DFT results

- ZnAl4P4S in R3m, No. 160: MACE-MPA-0 (machine-learned potential) wavenumber of the lowest-lying optical phonon at the Brillouin zone centre (negative if imaginary) 58.59 cm-1